Calculated properties

Task: estimate the DFT (LDA) result for the (100) surface of Cs2IrCl4Br2 (I4/mmm) (14.8 Å film).
Answer: computed bandgap 0.00 eV

Task: estimate the OFR2 result for CaIrGaAl(001) (C2/m, monoclinic) (t_film = 14.2 Å).
Answer: mean density of states in a window of roughly ±0.2 eV centred on EF 0.449 states/eV per atom

Task: estimate the DFT-PBEsol result for Ga3AlN2P2 (Cm, monoclinic).
Answer: computed bandgap 0.00 eV

Q: What does hybrid DFT (HSE06) give for a neutral Co monovacancy (V(Co)) (6-fold site) in HfCoAl (P31m, trigonal) (simulation box of 27 atoms)?
A: The mean density of states in a window of roughly ±0.4 eV centred on EF is 0.421 states/eV per atom.

Q: What does r2SCAN+rVV10 give for TaV2WTe8 (Imm2, orthorhombic)?
A: The mass density is 7.830 g/cm³, the mean nearest-neighbor separation is 2.723 Å, the a-axis lattice constant is 3.628 Å, the lattice parameter b is 27.72 Å, the unit-cell parameter c is 6.274 Å and the mean separation ⟨d⟩ between vanadium and its 6 closest neighbors is 2.709 Å.

Task: estimate the DFT (r2SCAN) result for Sb substituting for Sn in Sn2Ge5Si5 (P-4m2) (1 in 4).
Answer: a-axis lattice constant 4.049 Å, unit-cell parameter c 17.20 Å, average of the 4 shortest interatomic distances from the doping site 2.598 Å and volumetric strain based on volume per atom 0.109 %

Task: estimate the HISS result for a neutral Ti vacancy (8-fold site) in Ti3Mo2Si3 (Amm2) (32-atom cell).
Answer: mean density of states in a window of roughly ±0.4 eV centred on EF 0.464 states/eV per atom

Q: What does DFT (r2SCAN) give for Ni substituting for Au in AuI (Fddd) (1 in 16)?
A: The net spin magnetisation per cell is 1 μB and the highest spin magnetic moment among all atomic sites is 0.928 μB.

Task: estimate the DFT (r2SCAN) result for BaSrAg8Zn2 (P-6m2, hexagonal).
Answer: mean density of states in a window of roughly ±0.4 eV centred on EF 0.368 states/eV per atom, arithmetic mean of the Voigt and Reuss shear moduli 23.40 GPa, Young's modulus E in the Hill approximation 62.76 GPa, elastic constant C11 94.04 GPa, elastic constant C12 43.55 GPa and elastic constant C13 52.38 GPa

Task: estimate the DFT (LDA) result for a substitutional Bi impurity at the Ge site (Bi(Ge)) in a sheet of Ge2PtSe2Te2 (1 of 10 replaced) (remark: doubtful).
Answer: workfunction 5.35 eV

Task: estimate the r2SCAN+D3(BJ)-ATM result for neutral O at an interstitial site (O(i)) in Ta2W2VC5 (I4/mmm, tetragonal) (simulation box of 50 atoms) (remark: doubtful: the cells may differ in a second way, such as a distortion that only some of them made, so their differences needn't come from the stated change).
Answer: mean density of states in a window of roughly ±0.4 eV centred on EF 0.408 states/eV per atom

Q: What does rVV10 give for Te substituting for Br in NbOCl2Br (C2) (1 in 6)?
A: The net spin magnetisation per cell is 1 μB and the highest spin magnetic moment among all atomic sites is 0.466 μB.

Q: What does EAM (force field) give for FePdNi4(100) (C2/m, monoclinic) (t_film = 7.5 Å)?
A: The surface energy γ is 1.90 J m-2.

Q: What does hybrid DFT (HSE06) give for KGeVCl6 (P312)?
A: The enthalpy of formation is -1.50 eV per atom.

Task: estimate the DFT-PBEsol result for the (110) surface of YFeF6 (Fm-3m) (8.7 Å film).
Answer: workfunction 6.08 eV

Q: What does optB88-vdW give for SnTe2 (P63mc) (remark: doubtful: it relaxed to a cell whose proportions differ from the given one's by over 8%)?
A: The mean density of states in a window of roughly ±0.4 eV centred on EF is 0.662 states/eV per atom.

Task: estimate the rVV10 result for a neutral Mo monovacancy (V(Mo)) (next to 6 Se) in WMo3Se7Te (Pm, monoclinic) (24-atom supercell, referenced to the pure elements).
Answer: defect formation energy 4.23 eV

Task: estimate the hybrid DFT (HSE06) result for Sc substituting for Ta (4-fold site) in Ta3Si (P1) (1 in 24).
Answer: mean density of states in a window of roughly ±0.4 eV centred on EF 0.481 states/eV per atom

Task: estimate the DFT (LDA) result for Au4In5Sn3 (I-42m, tetragonal) (remark: doubtful: it includes the strain energy of another functional's geometry).
Answer: enthalpy of formation -0.24 eV per atom

Q: What does hybrid DFT (HSE06) give for HfWO4(100) (I4_1md, tetragonal) (t_film = 10.2 Å)?
A: The mean density of states in a window of roughly ±0.2 eV centred on EF is 0.206 states/eV per atom.

Q: What does hybrid DFT (HSE06) give for TlIn2N3O6 (C2)?
A: The average electron effective mass is 0.94 m₀.

Q: What does DFT-PBEsol give for hR6-calcium disilicide?
A: The mean density of states in a window of roughly ±0.2 eV centred on EF is 0.176 states/eV per atom.

Q: What does DFT-PBEsol give for a substitutional Ru impurity at the Si site (Ru(Si)) in pyrite-type SiN2 (1 of 16 replaced)?
A: The computed widest band gap in the vicinity of the Fermi level is 3.328 eV and the computed ε(lowest unoccupied) − ε(highest occupied) is 0.000 eV.

Task: estimate the HSE06@PBE result for a substitutional Mo impurity at the W site (Mo(W)) in barium tungstate (C2/c, monoclinic) (1 of 4 replaced).
Answer: computed widest band gap in the vicinity of the Fermi level 6.035 eV and computed ε(lowest unoccupied) − ε(highest occupied) 6.035 eV